First-principles data

orthorhombic Ga2O4Sn (Ama2, #40), N_O defect (site 1 of 3), 1 in every 24 substituted by GGA-PBEsol => net spin moment of the cell 1 μB, largest spin moment on one atom 0.285 μB
triclinic Cd2MgO4Zn (P1, #1), neutral Vac_Zn defect, 32-atom host supercell by r²SCAN => net spin moment of the cell 1.999 μB, largest spin moment on one atom 0.316 μB
K2NiF4-type Ba2O4Zr, Ga_Zr defect, 1 in every 5 substituted by r²SCAN+D3(BJ)-ATM => net spin moment of the cell 0.991 μB, largest spin moment on one atom 0.122 μB
hexagonal Co3Ir3Ru (P63/m, #176), neutral Vac_Ir defect, 28-atom host supercell by HSE (remark: doubtful) => net spin moment of the cell 37.29 μB
La3Y2ScO9 (Cm), Ti substituting for Y (site 2 of 2), 1 in 4 by GGA-PBEsol (remark: doubtful: the moment doesn't fit the electron count, so bands are partly filled on this k-mesh) => net spin moment of the cell 0.855 μB, largest spin moment on one atom 0.171 μB
tetragonal BGa3P4 (P-4m2, #115), Cd_Ga defect (site 2 of 2), 1 in every 12 substituted by RS-DDH (remark: doubtful) => net spin moment of the cell 0.500 μB, largest spin moment on one atom 0.052 μB
hexagonal Ba2Mg2OSb2 (P63/mmc, #194), neutral Vac_Sb defect, 42-atom host supercell by r²SCAN (remark: doubtful) => net spin moment of the cell 0.334 μB, largest spin moment on one atom 0.011 μB
orthorhombic Mg2SSe2Zn (Cmc21, #36), Cu_Zn defect, 1 in every 8 substituted by r²SCAN+rVV10 => net spin moment of the cell 1 μB, largest spin moment on one atom 0.426 μB
VTe2H (R3m), neutral V vacancy, 28-atom cell by r²SCAN+D3(BJ) (remark: doubtful: the moment doesn't fit the electron count, so bands are partly filled on this k-mesh) => net spin moment of the cell 2.714 μB, largest spin moment on one atom 0.464 μB
gamma-O3W, Sr_W defect (site 2 of 2), 1 in every 8 substituted by GGA-PBEsol => net spin moment of the cell 2 μB, largest spin moment on one atom 0.902 μB
monoclinic Ba2O2S2Si (P21/m, #11), As_S defect (5-fold site), 1 in every 8 substituted by LDA => net spin moment of the cell 1 μB, largest spin moment on one atom 0.317 μB
orthorhombic CdCu2S2Se2Si (Fmm2, #42), Sb_Se defect, 1 in every 8 substituted by LDA (remark: doubtful: the moment doesn't fit the electron count, so bands are partly filled on this k-mesh) => net spin moment of the cell 0.517 μB, largest spin moment on one atom 0.083 μB
M-GdNbO4, Ag_Nb defect, 1 in every 4 substituted by PBEsol+SOC (remark: doubtful) => net spin moment of the cell 27.82 μB, largest spin moment on one atom 6.732 μB, largest orbital moment on one atom, in size 0.015 μB
CsLiMnTe2 (I-4m2), neutral Mn vacancy, 45-atom cell by r²SCAN (remark: not the ground state) => net spin moment of the cell 38 μB, largest spin moment on one atom 4.519 μB
scheelite-type YVO4 (I41/a), Zn substituting for V, 1 in 4 by GGA-PBEsol => net spin moment of the cell 3 μB, largest spin moment on one atom 0.509 μB
monoclinic Ge3O8Ti (P2/m, #10), neutral Vac_Ge defect (site 2 of 2), 48-atom host supercell by AM05 => net spin moment of the cell 3.926 μB, largest spin moment on one atom 0.541 μB
Al5P4Sb (I-4), neutral P interstitial, 40-atom cell by GGA-PBEsol => net spin moment of the cell 1 μB, largest spin moment on one atom 0.234 μB
orthorhombic Mg4STe3 (Pmm2, #25), P_S defect, 1 in every 4 substituted by GGA-PBEsol => net spin moment of the cell 1 μB, largest spin moment on one atom 0.396 μB
Ruddlesden-Popper O4Sr2Ti (I4/mmm, #139), Er_Sr defect, 1 in every 10 substituted by r²SCAN (remark: doubtful) => net spin moment of the cell 2.625 μB, largest spin moment on one atom 2.784 μB
AgRhF4 (P21/c), Pd substituting for Rh, 1 in 4 by mBEEF => net spin moment of the cell 1 μB, largest spin moment on one atom 0.768 μB
tetragonal Br4HgLi2 (P-42m, #111), In_Hg defect, 1 in every 4 substituted by GGA-PBEsol => net spin moment of the cell 0.926 μB, largest spin moment on one atom 0.254 μB
rhombohedral CrF6Ni (R-3, #148), O_F defect, 1 in every 24 substituted by SCAN+rVV10 => net spin moment of the cell 1 μB, largest spin moment on one atom 1.983 μB
trigonal S10Sn3Zr2 (P-3m1, #164), In_Sn defect (site 2 of 2), 1 in every 9 substituted by optB88-vdW (remark: doubtful: the moment doesn't fit the electron count, so bands are partly filled on this k-mesh) => net spin moment of the cell 0.865 μB, largest spin moment on one atom 0.088 μB
rhombohedral Ba2BiO6Ta (R-3, #148), Zn_Ta defect, 1 in every 4 substituted by GGA-PBEsol (remark: doubtful) => net spin moment of the cell 0.320 μB, largest spin moment on one atom 0.028 μB
KBiS2 (P-3m1), neutral Bi-on-S antisite, 36-atom cell by r²SCAN (remark: doubtful) => net spin moment of the cell 0.999 μB
clausthalite (PbSe), Zr_Pb defect, 1 in every 16 substituted by rev-vdW-DF2 (remark: doubtful: the moment doesn't fit the electron count, so bands are partly filled on this k-mesh) => net spin moment of the cell 0.815 μB, largest spin moment on one atom 0.095 μB
trigonal Cd3SSe3Zn (P3m1, #156), Bi_Se defect (site 2 of 3), 1 in every 12 substituted by AM05 (remark: doubtful: the moment doesn't fit the electron count, so bands are partly filled on this k-mesh) => net spin moment of the cell 0.667 μB, largest spin moment on one atom 0.192 μB
tetragonal O4TiZn2 (P4322, #95), Ga_Ti defect, 1 in every 4 substituted by r²SCAN (remark: doubtful: the moment doesn't fit the electron count, so bands are partly filled on this k-mesh) => net spin moment of the cell 0.556 μB, largest spin moment on one atom 0.130 μB
hexagonal CuKSe (P63/mmc, #194), P_Se defect, 1 in every 8 substituted by AM05 (remark: doubtful) => net spin moment of the cell 0.243 μB, largest spin moment on one atom 0.032 μB
Cd2HgTe3 (C2), V substituting for Cd, 12.5% V by GGA-PBEsol => net spin moment of the cell 3 μB, largest spin moment on one atom 2.527 μB
orthorhombic FrH5Rb4 (Immm, #71), O_H defect (site 1 of 3), 1 in every 15 substituted by r²SCAN => net spin moment of the cell 1 μB, largest spin moment on one atom 0.842 μB
stannite Cu2CdGeSe4 (I-42m), Sb substituting for Cd, 1 in 5 by r²SCAN => net spin moment of the cell 1 μB, largest spin moment on one atom 0.266 μB